Calculated properties

## Sc2IrCo [Fm-3m], (110) surface, 11.1 Å film
HISS results
density of states N(E) averaged over approximately EF ± 0.2 eV: 0.349 states/eV per atom
spin polarisation near the Fermi level: 21.66 %
maximum local spin moment: 1.834 μB

## tetragonal Ti2CrRh [P4/mmm, #123], (110) slab, t_film = 8.5 Å
r²SCAN results
density of states N(E) averaged over approximately EF ± 0.2 eV: 0.801 states/eV per atom
spin polarisation near the Fermi level: -55.26 %
maximum local spin moment: 3.218 μB

## Zr4CoPt [P4/mcc], (101) surface, 6.2 Å film
GGA-PBEsol results
density of states N(E) averaged over approximately EF ± 0.2 eV: 1.205 states/eV per atom

## CoTi2Si2 [P4/mbm]
r²SCAN results
density of states N(E) averaged over approximately EF ± 0.2 eV: 0.461 states/eV per atom

## HfVGe [P4/nmm], (001) surface, 7.2 Å film
r2SCAN+SOC results
density of states N(E) averaged over approximately EF ± 0.2 eV: 1.394 states/eV per atom

## BaPdAlSi2 [I-4m2]
DFT-LDA results
density of states N(E) averaged over approximately EF ± 0.2 eV: 0.277 states/eV per atom

## triclinic VTeSe4 [P-1, #2], 2D slab, 2 ML
TM results
density of states N(E) averaged over approximately EF ± 0.2 eV: 0.373 states/eV per atom

## monoclinic ZrTiTe3 [P21/m, #11], (010) slab, t_film = 9.5 Å
vdW-DF3-opt2 results
density of states N(E) averaged over approximately EF ± 0.2 eV: 0.580 states/eV per atom

## orthorhombic AuSn [Pnma, #62], (100) slab, t_film = 8.7 Å
HISS results
density of states N(E) averaged over approximately EF ± 0.2 eV: 0.403 states/eV per atom

## orthorhombic NbNi4 [Imma, #74]
DFT-LDA results
density of states N(E) averaged over approximately EF ± 0.2 eV: 0.523 states/eV per atom

## tetragonal Ba4Mg5La [P4/mmm, #123], (110) slab, t_film = 8.9 Å
r2SCAN+SOC results
density of states N(E) averaged over approximately EF ± 0.2 eV: 1.186 states/eV per atom

## orthorhombic TiGe [Cmcm, #63]
GAM results
density of states N(E) averaged over approximately EF ± 0.2 eV: 0.462 states/eV per atom
mean Fermi speed: 2.818 10⁵ m/s

## HfTiNbPd [P4mm], (110) surface, 9.2 Å film
r²SCAN results
density of states N(E) averaged over approximately EF ± 0.2 eV: 1.210 states/eV per atom

## Pd2AgSn [Fm-3m], (110) surface, 9.0 Å film
HSE results
density of states N(E) averaged over approximately EF ± 0.2 eV: 0.334 states/eV per atom

## tetragonal Ti2Ni2Al [P4/mbm, #127], (100) slab, t_film = 6.7 Å
MS-B86bl results
density of states N(E) averaged over approximately EF ± 0.2 eV: 1.003 states/eV per atom

## Sc5RhIn4 [P4/mmm], (110) surface, 8.9 Å film
GGA-PBEsol results
remark: doubtful
density of states N(E) averaged over approximately EF ± 0.2 eV: 0.883 states/eV per atom